First-principles data

[Sn(C₂O₄)(OH)₄]²⁻ anion in water, octahedral, singlet, ligand bound by 2 carboxyl O; ligand, in any protonation state: oxalate / B3LYP-D4/C-PCM with 12 explicit outer waters / mean bond length from Sn to the ligand's carboxyl O: 2.178 Å / mean bond length from Sn to hydroxide: 2.053 Å / number of hydrogen bonds donated to the outer waters: 4 / number of hydrogen bonds accepted from the outer waters: 9